Simulation summary

[r2SCAN+rVV10] Sn(NMe2)4 adsorbed on bare NiSi(010), in the setting Pnma, whose b is the shortest axis, coverage 0.44 per nm², intact (remark: the thin slab distorts; the surface is metastable, as it has a lower form; at best metastable, as a reacted form is lower in r2SCAN+rVV10): shortest bond from adsorbate Sn to surface Ni = 2.90 Å, shortest bond from adsorbate Sn to surface Si = 2.70 Å, shortest bond from adsorbate N to surface Ni = 2.01 Å, largest change in tin-nitrogen bond length on adsorption = 0.335 Å, largest change in carbon-nitrogen bond length on adsorption = 0.020 Å, largest change in carbon-hydrogen bond length on adsorption = 0.010 Å
[ωB97M-V/SMD//B3LYP-D4] first transition state in the aqueous cleavage of the Si-N bond of Si(OPO(OH)2)(OH)2-NHSiH3 (a cluster model of nitride in phosphoric acid) by H3PO4, 3 further explicit waters, etchant at 1 mol/L, associative path; at this point: Si-O forms and 2 H transfers: Si-N Wiberg bond order (bond to the leaving group) = 0.54, IAO atomic charge at the Si centre = 1.89 e, IAO partial charge of the leaving nitrogen atom = -0.95 e, Wiberg bond order (WBO) of the forming silicon–oxygen bond = 0.17
[rev-vdW-DF2] fragmentation of surface-bound SiClN(C(CH3)(NCH(CH3)2))(CH(CH3)2) into surface-bound SiN(C(CH3)(NCH(CH3)2))(CH(CH3)2) and one Cl adatom on silicon-terminated CoSi2(111) (remark: the saddle is mainly another motion than the bond's breaking): transition-state Si–Cl bond length for the bond being broken = 2.17 Å, absolute value of the transition-state imaginary frequency, frozen slab = 25 cm-1, transition-state net Bader charge of the adsorbate = -0.29 e, ZPE correction to the forward barrier = -0.02 eV
[rev-vdW-DF2//r2SCAN+rVV10] NH2/NH-terminated amorphous Si3N4 (4.3 NH2/nm², 4.3 NH/nm²), reaction N-H* + SiMe3Cl → N-SiMe3* + HCl (SiMe3Cl = chlorotrimethylsilane), 1.16 nm² cell (remark: r2SCAN+rVV10 missed its lab check on barriers; its edge-sharing tetrahedra may be unusually reactive; one patch of a glass that a learned potential made; the slab has a lower form): surface reaction barrier starting from the adsorbed state = 0.92 eV, saddle-point energy relative to the isolated reactants = 0.40 eV
[r2SCAN+rVV10] pristine W(110), tricarbonyl(cycloheptatriene)molybdenum adsorbed on a full inhibitor layer of bis(dimethylamino)dimethylsilane (bound by SiMe2(NMe2)2 → SiC4H12N* + C2H6N*; 1.3 per nm²), 1.48 nm² cell (remark: it binds more strongly between the inhibitors): shortest carbon–hydrogen distance, from the molecule to an inhibitor = 2.69 Å, Δz of the precursor's Mo from the undisturbed layer's top heavy atom, positive above it = 3.1 Å, Bader net charge of the adsorbate = -0.10 e
[ωB97M-V/SMD//B3LYP-D4] aqueous cleavage of the Ge-H bond of GeH(GeH3)2-H (a cluster model of germanium) by water (helped by NH3), 3 further explicit waters, etchant at 1 mol/L, direct path with no adduct (remark: this method missed its lab check; ωB97M-V's barriers for Ge and SiGe are far above those from measured etch rates): ΔG‡(25 °C, largest rise from reactants or any earlier minimum) = 149.1 kJ mol⁻¹, log10(k_Eyring/s⁻¹) per bond at 25 °C with 1 mol/L etchant = -13.3, log k2 (Eyring, per bond, k2 in M⁻¹ s⁻¹, 25 °C, infinite dilution) = -13.3
[r2SCAN+rVV10] fully strained (unrelaxed in-plane) epitaxial Rh layer on Ir(100), 1 monolayer: work function Φ = 5.12 eV, minimum first-layer–substrate Ir distance = 2.63 Å, first-layer Bader charge per atom = -0.01 e, layer-resolved Hirshfeld spin moment per atom of the top layer, absolute value = 0.00 Bohr magnetons, d-band center of the topmost atomic layer (EF = 0) = -1.86 eV
[harmonic transition-state theory on rev-vdW-DF2] Si2H6(ads) → SiH3SiH2(ads) + H(ads) on Rh(111) at a Cl precoverage of 4.0 nm⁻², 1.01 nm² cell (remark: this method missed its lab check on clean surfaces' barriers; a bond is so stretched that an adsorbate may be little more than its pieces; an adsorbed state may be short-lived; the saddle is mainly another motion than the bond's breaking): common logarithm of the rate constant of the back reaction in s⁻¹ per site, at 300 °C and unit coverages = -14.9
[LAK on r2SCAN geometries] amorphous In-Ga mixed oxide with a molar In-to-Ga ratio of 3:1, O atom (bonded to 3 In; 3.42 Å from the defect) at an O vacancy (charge 0; the missing O was bonded to 1 In and 2 Ga; nearest metals Ga at 1.6 Å, Ga at 1.9 Å, In at 2.0 Å, Ga at 3.2 Å and In at 3.2 Å) (remark: such values missed their lab check; a learned potential made the glass): ¹⁷O NMR quadrupolar coupling parameter C_Q = 4.85 MHz
[r2SCAN meta-GGA] ZnTe (F-43m), Te vacancy at the intrinsic stacking fault on (111), charge 0: ΔV_rel at a site remote from the fault plane = -13.7 Å^3
[scalar-relativistic r2SCAN] pair of neutral B and Cr atoms in vacuum, lowest electronic state found, positive if the Cr end is positive: net electric dipole at a pair distance of 0.8 Å = -1.49 D, net electric dipole at a pair distance of 0.9 Å = 1.56 D, net electric dipole at a pair distance of 1 Å = 3.30 D, net electric dipole at a pair distance of 1.1 Å = 4.10 D, net electric dipole at a pair distance of 1.2 Å = 4.42 D, net electric dipole at a pair distance of 1.3 Å = 4.59 D
[r2SCAN ΔSCF on HSE06 geometries] amorphous Al2O3 on amorphous InGaZn4O7, O atom (bonded to 2 Al at 1.68 to 1.69 Å with an angle of 131°; 3.0 Å into the amorphous Al2O3 from the interface) in a stack (remark: atoms' shifts narrowly missed their lab check; one small model of the interface; includes this model's interface dipole): O 1s binding energy shift relative to the average inside the amorphous InGaZn4O7 = -0.75 eV
[DFT (PBEsol)] polar orthorhombic (Pca21) ZrO2 with Be on 3.12% of the cation sites and compensating vacancies on 1.56% of the O sites, (001) film at -2% biaxial strain, one quasi-random Zr31BeO63 cell, single domain, axis 1 the long one and 3 along the polarization as counted from fluorite (remark: not checked against measurements; functionals disagree widely): d33,f (clamped film, out-of-plane) = -3.25 pm/V
[HSE06 on r2SCAN+rVV10 geometries] wurtzite AlN co-doped with Zn (16.7% of cation sites) and Ta (8.33% of cation sites), stress-free, one quasi-random Al36Zn8Ta4N48 cell (remark: this method missed its lab check): computed band-gap energy (counting any defect levels) = 2.70 eV
[BEEF-vdW on rescaled rev-vdW-DF2 geometries] substitutional Ge at the Si site 2.1 Å below the Ru/Si-terminated CsCl-type RuSi(110) surface (remark: the same calculation in rev-vdW-DF2 missed its lab check on pure metals): substitution energy E_sub (Ge on the Si site, elemental solid reference states) = 1.05 eV, segregation energy relative to the equivalent site 4.2 Å below the surface (negative if this site is favored) = 0.09 eV
[r2SCAN + SOC] Ca2Ni3Ge2 (Pmma, No. 51), r2SCAN structure, axes b < c < a: ballistic conductance per unit area across the (111) plane = 0.437 ×10¹⁵ S/m²
[PBEsol on r2SCAN+rVV10 geometries] rock-salt phase of MgO, (111) film clamped to the lattice of VN, space group R-3m, pseudocubic axes a ≤ b ≤ c (remark: this method missed its lab check): high-frequency dielectric constant along a = 3.11, high-frequency dielectric constant along b = 3.11, optical-frequency dielectric constant for E ∥ c = 3.11
[HSE06 on r2SCAN geometries] amorphous InGaZnO4 of low density (5.24 g/cm³), Zn atom (bonded to 3 O and 1 H; to 4 O without the defect; 2.00 Å from the defect) at an O vacancy holding one H (charge -1; as H on metal; the missing O was bonded to 2 Ga and 1 Zn; nearest metals Ga at 1.8 Å, Zn at 2.0 Å, Ga at 2.8 Å, Zn at 3.1 Å and Zn at 3.6 Å) (remark: such values missed their lab check; a learned potential made the glass; it may ionize in a larger cell; metals trap two of the electrons, and in HSE06 such forms are almost never as stable as charge +1): nuclear quadrupole coupling constant C_Q of ⁶⁷Zn = 42.4 MHz
[DFT-LDA] wurtzite AlN co-doped with Ca (25% of cation sites) and Ta (12.5% of cation sites), stress-free, one quasi-random Al30Ca12Ta6N48 cell (remark: the same calculation in r2SCAN+rVV10 missed its lab check): k_t² = 22.4 %
[LAK + Boltzmann transport with a constant mean free path] LaGa6 (P4/nbm), r2SCAN structure (remark: the same calculation in r2SCAN missed its lab check; so anisotropic that a polycrystal's value can lie far from the mean): 1/(e·abs(mean RH)) at 295 K = 0.660 ×10²² cm⁻³, Hall mobility per nm of mean free path at 295 K = 3.01 cm²/Vs
[r2SCAN-D4/SMD//B3LYP-D4] wet-etch step in which aqueous HF2⁻ breaks the Ge-O bond of the GeO2 cluster model Ge(OH)3-OGeH3, 3 further explicit waters, etchant at 1 mol/L, associative path (remark: this method missed its lab check): G(reactant complex) − G(separated reactants) at 25 °C = 2.4 kJ mol⁻¹, ΔG‡(TS1) vs. separated reactants (Ge–F formation, 25 °C) = 30.4 kJ mol⁻¹, Gibbs energy change from the separated reactants to the first intermediate (adduct) at 25 °C = 1.2 kJ mol⁻¹, Gibbs free energy of the second transition state (H transfer) relative to the separated reactants at 25 °C = 8.5 kJ mol⁻¹, ΔG of the second intermediate vs. separated reactants (adduct, 25 °C) = 2.3 kJ mol⁻¹, Gibbs free energy change from the isolated reactants to transition state 3 (germanium–oxygen bond scission) at 25 °C = 14.4 kJ mol⁻¹
[r2SCAN+rVV10] isolated In atom on substrate-free 1T-ZrS2 single layer with a cross-layer S vacancy pair on nearest-neighbour top and bottom sites, at the transition state for passing through: distance from the sheet's mid-plane = 1.33 Å, electrons lost by In according to Bader charge analysis = 0.00 e, μ_In (Hirshfeld) = 0.00 Bohr magnetons, net spin magnetization = 1 Bohr magnetons, shortest In-Zr distance = 2.99 Å, deformation energy of the sheet = 1.92 eV
[rev-vdW-DF2] Cu occupying a single Al vacancy 2.7 Å below the γ-TiAl(110) surface with Al termination, indices of the four-atom cell: vertical offset of Cu above the highest atoms of the clean substrate = -2.79 Å, distance of Cu from the ideal lattice position = 0.06 Å, shortest Cu–Al distance = 2.68 Å, shortest Cu–Ti distance = 2.82 Å, atoms-in-molecules (AIM) charge of copper = -1.17 e, greatest distance moved by a host atom = 0.11 Å
[ωB97X-D3(BJ)] product-side complex on the gas-phase abstraction pathway from PtF6 + H to PtF5 + HF, doublet: d(Pt–F) for the bond broken by the reaction = 2.15 Å, MBO of the Pt–F bond that breaks in the reaction = 0.29, H–F separation for the bond created by the reaction = 0.95 Å, H-F MBO (bond formed on reaction) = 0.89